Calculated properties

Task: estimate the r2SCAN on HSE06 geometries result for Mn on Zr's site in monoclinic ZrO2 (space group P21/c) (charge 0, spin 3/2, about C1 symmetry, nucleus: Mn with 6 O at 1.84 to 2.16 Å, part of the defect and with the most spin) (remark: not checked against measurements).
Answer: ⁵⁵Mn quadrupole coupling constant CQ -16.5 MHz